Simulation summary

According to DFT-r2SCAN, LiBa3Zr5Ta3O21 (space group Cmc21, no. 36) has a net magnetic moment μ of 0.00 μB per atom.